DFT results

bismuth ruthenium oxide (No. 227) by GGA-PBEsol → formation energy -1.2 eV per atom
CsGa2Sb4Ta8 (No. 123) by r²SCAN → formation energy -0.2 eV per atom